{"compound": "aluminum nitride", "system": "Pt interstitial defect (Ptᵢ), neutral charge state", "method": "r2SCAN + T-matrix", "remark": "not checked against measurements", "first (lowest) phonon-scattering resonance frequency, from phase shifts, whether sharp or broad [THz]": 1.7}
{"compound": "otherwise hydrogen-covered silicon (110) face", "system": "band of the Si-Cl stretch of Cl bonded to Si (mixed with the motion of the slab's own bonds; one mode per cell) at the reacting site after the step BCl3(g) → BCl2* + Cl* (at two bonded surface atoms (bare Si and bare Si)), 1.3 nm² per periodic cell", "method": "rev-vdW-DF2", "remark": "not checked against measurements; the product may have lower forms", "IR intensity per cell with the field normal to the surface [km/mol]": 6.3}
{"compound": "gallium nitride", "space_group": "F-43m, #216", "system": "under (111)[11-2] shear, all other stress components relaxed", "method": "PBEsol", "remark": "not checked against measurements; another distortion may set in much earlier", "γ_eng at τ_peak [%]": 45.5}
{"compound": "InGaZnO₄:Si (R3m) at a doping concentration of 4.9×10²⁰ cm⁻³ (4% of Zn replaced)", "system": "ordered uncharged dopants of point symmetry m, crystal with separate gallium and zinc layers, r2SCAN-optimized lattice of the undoped material, spin-orbit effects ignored", "method": "LAK on r2SCAN geometries", "remark": "not checked against measurements", "number of free electrons donated by each dopant atom": 2}
{"compound": "zinc blende AlN with B on 8.33% of the cation sites and Y on 8.33% of the cation sites", "system": "stress-free, one quasi-random Al40B4Y4N48 cell", "method": "r2SCAN+rVV10", "volume per cation [Å3]": 21.00}
{"compound": "reaction Hf(NH2)Cp2Cl2* → HfCp2Cl2* + NH2* on Hf/N-terminated HfN(100)", "method": "optB88-vdW//rev-vdW-DF2", "remark": "the same calculation in rev-vdW-DF2 missed its lab check; an adsorbate's ring lies on the surface, and has nearly left its metal", "activation barrier relative to the adsorbed reactant [eV]": 1.34}
{"compound": "amorphous InGaZnO_x (In/Ga/Zn molar ratio 2/1/3)", "system": "O atom (bonded to 1 In and 3 Zn; to 1 In and 2 Zn without the defect; 3.65 Å from the defect) at interstitial H (charge -1; as a hydroxyl; nearest metals Zn at 2.5 Å, In at 2.5 Å, Zn at 2.5 Å, Zn at 2.6 Å and In at 2.7 Å)", "method": "LAK on r2SCAN geometries", "remark": "such values missed their lab check; a learned potential made the glass; it may ionize in a larger cell; metals trap two of the electrons, and in HSE06 such forms are almost never as stable as charge +1", "NQCC C_Q for ¹⁷O [MHz]": -2.96}
{"compound": "cleavage of the Si–C bond in Si(OH)₃-CH₃, a molecular model of low-k organosilicate glass, by the OH⁻ ion in water", "system": "4 added explicit waters, c(etchant) = 1 mol/L, along the associative path", "method": "ωB97M-V/SMD//B3LYP-D4", "remark": "this method missed its lab check", "electronic energy of the reactant complex relative to the isolated reactants [kJ/mol]": -79.2, "TS1 electronic energy relative to the free reactants (Si-O bond forms) [kJ/mol]": -22.9, "electronic energy of INT (adduct) relative to infinitely separated reactants [kJ/mol]": -49.3, "relative electronic energy of transition state 2 (Si-C scission and H transfer, separated reactants as zero) [kJ/mol]": 56.1, "electronic energy ΔE of the product complex referenced to the free reactants [kJ/mol]": -163.4}
{"compound": "gas-phase reaction W(CO)5(PF3) → W(CO)4(PF3) + CO", "method": "PBE0-D3(BJ)", "remark": "this method missed its lab check", "ΔS_rxn at 298 K and 1 bar [J/(mol K)]": 161}
{"compound": "gas-phase dissociation La(SiMe3)Cl2⁻ (rearranged) → La(SiMe3)Cl⁻ + Cl", "method": "ωB97M-V//ωB97X-D3(BJ)", "remark": "not checked against measurements", "reaction energy for dissociation at 0 K [eV]": 5.59}
{"compound": "gas-phase dissociation Te(NEt2)(OH) → Te(OH) + NEt2", "method": "PBE0-D3(BJ)//ωB97X-D3(BJ)", "remark": "not checked against measurements", "0 K bond dissociation energy [eV]": 1.89}
{"compound": "amorphous In-Ga-O with In:Ga = 1:5", "system": "O atom (neighbours Ga at 1.83 Å (which has 5 O), Ga at 1.96 Å (5 O), In at 2.13 Å (6 O)), melt-quench model no. 7, without defects, 1 eV smearing, energy calibration from the experimental ZnO peak position", "method": "r2SCAN with a full core hole", "remark": "such values missed their lab check; a learned potential made the glass", "E_onset (O K-edge, σ = 0.25 Mb) [eV]": 532.36, "O K-edge XAS centroid (528–548 eV) [eV]": 538.71, "oxygen K-edge absorption peak energy (1st of 3 peaks) [eV]": 534.8, "E_peak (O K-edge XAS, 2nd of 3 peaks) [eV]": 540.0, "E_peak (O K-edge absorption, peak 3 of 3) [eV]": 545.3}
{"compound": "dissociation of adsorbed CH₃CHCHCH₂ into adsorbed CH₂CHCHCH₂ and H on Ir(100)", "method": "RPBE//rev-vdW-DF2", "activation barrier relative to the adsorbed reactant [eV]": 0.53}
{"compound": "splitting of surface-bound MoO₂Br₂ into surface-bound MoO₂Br and one bromine adatom on the molybdenum/silicon-terminated (110) face of tetragonal MoSi₂", "method": "rev-vdW-DF2", "remark": "this method puts whole depositions too far uphill", "energy of reaction with all species adsorbed separately [eV]": 0.05}
{"compound": "non-crystalline Ga₂O₃", "system": "14 O atoms (those within 4 Å of the defect) at an O vacancy (charge 0; the missing O was bonded to 3 Ga; nearest metals Ga at 1.4 Å, Ga at 1.8 Å, Ga at 2.2 Å, Ga at 2.8 Å and Ga at 3.0 Å)", "method": "r2SCAN", "remark": "not checked against measurements; a learned potential made the glass", "mean initial-state ΔE_B(O 1s) relative to the same atoms with no defect [eV]": 0.09}
{"compound": "amorphous Ga-Zn-O with Ga:Zn = 5:1", "system": "Ga atom (with a share of the trapped electrons; neighbours O at 1.92, 1.93 and 1.96 Å; nearest metal Ga at 2.39 Å; 3.39 Å from the defect) at interstitial H (charge -1; as a hydroxyl; nearest metals Ga at 2.5 Å, Ga at 2.5 Å, Ga at 2.5 Å, Zn at 2.6 Å and Ga at 3.2 Å)", "method": "HSE06 ΔSCF on r2SCAN geometries", "remark": "not checked against measurements; a learned potential made the glass; metals trap two of the electrons; without the cell's charged background, about 0.2 eV higher per unit of positive charge", "Ga 2p binding energy relative to the average for gallium in the defect-free film [eV]": -0.17}